Simulation summary

Crystal	System	Method	Remark	Energy relative to the polar Pca21 phase [meV per formula unit]
La/Nb co-doped tetragonal HfO2 (P42/nmc) with 12.5% La and 12.5% Nb on the cation sites	no applied stress, one SQS realization with cell contents Hf24La4Nb4O64	LDA	the same calculation in r2SCAN+rVV10 missed its lab check	-28.3
nonpolar Pbcn phase of Hf0.5Zr0.5O2 with 6.25% cation-site Ta and 3.12% anion-site N substitution	no applied stress, one SQS realization with cell contents Hf15Zr15Ta2O62N2	r²SCAN+rVV10	not checked against measurements	75.1
monoclinic (P21/c) HfO2 with La on 6.25% of the cation sites and Ta on 6.25% of the cation sites	stress-free, one quasi-random Hf28La2Ta2O64 cell	LDA	not checked against measurements	-28.3
antipolar o-HfO2 (Pbca) containing 3.12% La and 3.12% Sc on a cation basis plus compensating V_O on 1.56% of the O sublattice	no applied stress, one SQS realization with cell contents Hf30LaScO63	LDA	not checked against measurements	-17.0